Simulation summary

compound; space group; case; theory; density of electronic states g(E) within roughly 0.2 eV on either side of the Fermi level [states/eV per atom]; strain energy per atom [meV/atom]; uniaxial tensile stress (negative in compression) [GPa]
Cr3Ge; Pm-3n; +1% uniaxial strain along [111]; DFT-PBEsol; 0.755; 1.065; 3.331